formula, case, theory, remark, "energy of molecular adsorption, with negative values meaning bound [eV]"
amorphous HfO2 surface bearing 6.7 OH groups per nm², "tetrakis(tert-butoxo)hafnium adsorbed on a full inhibitor layer of bis(dimethylamino)dimethylsilane (bound by SiMe2(NMe2)2 + H* → SiC4H12N* + C2H7N; 1.7 per nm²), lateral cell area: 1.19 nm²", r2SCAN+rVV10, not checked against measurements; crowded by its periodic images; one patch of a glass that a learned potential made, -1.17
"SiOCH model surface of methylated a-SiO2 (2.8 Si-CH3/nm², 1.4 OH/nm²)", "Hf(NO3)4 adsorbed, lateral cell area: 1.45 nm²", r2SCAN+rVV10, not checked against measurements; one patch of a glass that a learned potential made; the slab may have a lower form, -1.11
clean tungsten (110) surface, "tetrakis(tert-butoxo)hafnium adsorbed, lateral cell area: 1.48 nm²", r2SCAN+rVV10, -, -3.39
bare Mo(110), "Mo(CO)6 adsorbed on a full inhibitor layer of bis(dimethylamino)dimethylsilane (bound by SiMe2(NMe2)2 → SiC6H17N2* + ½ H2; 2.0 per nm²), 1.54 nm² cell", r2SCAN+rVV10, not checked against measurements, -0.51
clean ruthenium (0001) surface, "H2 adsorbed on a full inhibitor layer of butanal (bound by butanal → C4H7O* + ½ H2; 3.8 per nm²), lateral cell area: 1.57 nm²", rev-vdW-DF2//r2SCAN+rVV10, r2SCAN+rVV10 missed its lab check on layers' densities and losses; includes a rearrangement of the surface; the adsorbed molecule has a nearly broken bond, -0.19
bare a-Al2O3, "bis(ethylcyclopentadienyl)ruthenium adsorbed, lateral cell area: 1.11 nm²", r2SCAN+rVV10, includes a rearrangement of the surface; one patch of a glass that a learned potential made, -1.63
amorphous Si3N4 with 4.3 NH2 and 4.3 NH per nm², "WCl5 adsorbed on a full inhibitor layer of acetylacetone (enol) (bound by Hacac + NH2* → C5H7O2* + NH3; 3.4 per nm²), less one molecule per cell,, 1.16 nm² cell", rev-vdW-DF2//r2SCAN+rVV10, not checked against measurements; one patch of a glass that a learned potential made; the slab has a lower form, -1.63
clean copper (111) surface, "Mo(CO)6 adsorbed, lateral cell area: 0.88 nm²", RPBE//r2SCAN+rVV10, not checked against measurements, 1.85